Simulation summary

| compound | space group | functional | remark | result |
|---|---|---|---|---|
| BaSe2 | I4/mmm | GGA-PBEsol | doubtful | direction-averaged optical dielectric constant 6.370; mean long-wavelength refractive index 2.524 |
| orthorhombic Ba$_2$Ag$_3$Ga | Pmm2 | HSE06 | - | DOS near E$_F$ (about ±0.2 eV) 0.501 states/eV per atom |